Simulation summary

rev-vdW-DF2 predicts that the reaction CH3CH2OH* → CH3CH2O* + H* on Mo(110) precovered with 10.7 CO per nm² (1.12 nm² cell) has a O-H distance in the transition state (breaking bond) of 1.21 Å, a magnitude of the transition state's imaginary frequency (rigid slab) of 1012 cm-1, a net Bader charge on the adsorbate in the transition state of -0.23 e and a zero-point correction to the forward barrier of -0.20 eV.